LAK on r2SCAN geometries predicts that an O atom (of a hydroxyl; neighbours Zn at 2.09 Å (which has 4 O), Ga at 2.11 Å (5 O), In at 2.15 Å (5 O); H at 0.993 Å; 0.99 Å from the defect) at interstitial H (charge +1; as a hydroxyl; nearest metals Zn at 2.5 Å, In at 2.6 Å, Zn at 2.6 Å, Ga at 2.7 Å and Zn at 2.9 Å) in a-InGaZnO4 (low density, 5.53 g/cc) (remark: such values missed their lab check; a learned potential made the glass; the structure isn't a minimum in HSE06; includes a lasting rearrangement of the glass; the sign means little, as η is near 1) has a ¹⁷O quadrupole coupling C_Q (eQV_zz/h) of 4.55 MHz and an EFG asymmetry parameter η of 0.92.
harmonic transition-state theory on RPBE//rev-vdW-DF2 gives the reaction SiHBr* → SiH* + Br* on Si-terminated ZrSi2(021) (axes c < a < b) a log10 of the forward rate coefficient in s⁻¹ at 200 °C of 7.9, a log10 of the forward rate coefficient in s⁻¹ at 300 °C of 8.7, a log10 of the forward rate coefficient in s⁻¹ at 400 °C of 9.3 and a log10 kb (s⁻¹ per site, unit coverages) at 300 °C of 2.9.